Simulation summary

1. 4H-SiC (P63mc), Mg on Si's site next to Si on C's site, on the quasi-cubic site of C and the quasi-cubic site of Si, net spin 2 μB at charge +2 and 1 μB at charge +1, in a metastable form at charge +1: HSE06 hybrid DFT (remark: one charge is never the lowest (negative U); it has rearranged away from the named sites; from an extrapolated curve; such barriers missed their lab check, and real ones can be far lower) electron capture barrier Eb (classical, CCD, initial charge state q = +2) 0.50 eV
2. gas-phase dissociative ionization e⁻ + LaCl2(OtBu) → LaCl(OtBu)⁺ + Cl + 2 e⁻: B2GP-PLYP-D3(BJ)//ωB97X-D3(BJ) (remark: not checked against measurements) thermodynamic energy threshold E_thr at 0 K 10.45 eV
3. SiH2CH3 adsorbed on the I-precovered Si-terminated C54-TiSi2(111) surface (5.9 I/nm²), 1.36 nm² cell: rev-vdW-DF2 (remark: this method missed its lab check on clean surfaces; the surface itself rearranges; the layer has a lower arrangement that the search missed) E_f [CH4(g)/SiH4(g)/H2(g) reference] -0.09 eV, change in adsorption energy relative to the clean surface (positive = weaker binding) 0.19 eV
4. nickel thermal ALD on Ni(111), precursor Ni(CO)4, second reactant O2, third reactant H2, doses: 10 Pa for 2 s then 100 Pa for 10 s then 100 Pa for 10 s, with 5 s purges: a mean-field microkinetic model on r²SCAN+rVV10//rev-vdW-DF2 (worse than guessing on published processes) (remark: this model missed its lab check; the model has no sink for the precursor's carbon, so any that stays limits growth; saturation is unsure, as dense layers rebuild the surface; unlimited, CVD-like growth from an endless supply of gas, with solid C favoured) net Ni GPC at 200 °C 870 atoms/nm², net Ni GPC at 300 °C 64000 atoms/nm², net Ni GPC at 400 °C 160000 atoms/nm²
5. wurtzite AlN (P63mc), Y on Al's site next to Y on Al's site, charge -1, spin 1/2, about Cs symmetry, nucleus: Al with 4 N at 1.87 to 1.90 Å, 5.33 Å from the atom with the most spin: HSE06 hybrid DFT (remark: the isotropic part lacks core polarization) isotropic hyperfine parameter a for ²⁷Al 30.5 MHz, axial part b of the aluminum-27 hyperfine interaction (A∥ = A_iso + 2b) 1.30 MHz
6. Mo(110), with half a layer of O in threefold hollows (2×1), one impact of a neutral 50 eV Ar atom, incident at 75° from the normal, on a line that passes 1.74 Å from O 1.1 Å above the top and 1.92 Å from O 1.1 Å above the top, slab at 0 K, depths below the host's highest atom, negative above it: r²SCAN molecular dynamics (remark: one trajectory, not a mean) projectile depth at 26 fs -3.16 Å, projectile depth at 30.2 fs -3.01 Å, projectile depth at 55.9 fs -2.40 Å, projectile depth at 75.1 fs -2.41 Å, projectile depth at 97 fs -3.29 Å, projectile depth at 125.5 fs -4.60 Å
7. monoclinic InGaZnO4 (P2/m, #10), Zn–Li complex (ZnGa–LiZn), Ga and Zn ordered in rows, charge -1, spin 1/2, about C1 symmetry, nucleus: O with 1 Li at 1.95 Å and 2 Zn at 1.97 to 2.01 Å, with the most spin: r²SCAN on HSE06 geometries e²qQ/h for ¹⁷O -13.6 MHz, spin-up minus spin-down electron count in the atom's Voronoi cell 0.807 electrons
8. hexagonal Co (P6_3/mmc, #194), self-supporting film (orientation (11-20), thickness 1.84 nm), 15 atomic layers, 300 K, current along [0001]: RPBE on rescaled PBEsol geometries (remark: not checked against measurements; a lower magnetic state may have been missed) ballistic Landauer conductance per width 25.2 G₀/nm, ballistic Landauer conductance per cross-sectional area G/A 1.04 ×10¹⁵ S/m², bulk-normalized ballistic conductance per area 0.775, ratio of electrical conductivity to that of the bulk for a common constant relaxation time 0.786, percentage of ballistic conductance carried by majority-spin electrons 40 %
9. gas-phase ionizing electron–ScCl2(NiPr2) collision yielding Cl + ScCl(NiPr2)⁺ + 2e with the ion in a rearranged structure: B2GP-PLYP-D3(BJ)//ωB97X-D3(BJ) (remark: not checked against measurements) thermodynamic energy threshold E_thr at 0 K 11.00 eV
10. trigonal YOF, Re atom occupying an Y lattice site (ReY): r2SCAN meta-GGA shortest Re–O bond length, q = -4 2.13 Å, rhenium displacement from the lattice site in the -4 charge state 1.28 Å
11. hexagonal La2O3, Co atom occupying a La lattice site (CoLa), charge +2, spin 3, about Cs symmetry, nucleus: O with 1 Co at 1.79 Å and 3 La at 2.60 to 2.77 Å, 1.79 Å from the atom with the most spin, mean of 2 alike: DD-PBE0 on HSE06 geometries (remark: a lower, rearranged state exists) a_iso(¹⁷O) -11.9 MHz, electron–nuclear dipolar coupling constant T for ¹⁷O (A∥ = A_iso + 2T) 2.11 MHz, e²qQ/h for ¹⁷O 2.39 MHz, spin-up minus spin-down electron count in the atom's Voronoi cell 0.477 electrons
12. gas-phase ion-pair formation e⁻ + CoCp(C2Me2) → Co(C2Me2)⁺ + Cp⁻ + e⁻, C2Me2: 2-butyne: B2GP-PLYP-D3(BJ)//ωB97X-D3(BJ) (remark: not checked against measurements; a ground state's spin is unsure; spin-contaminated) thermodynamic energy threshold E_thr at 0 K 7.57 eV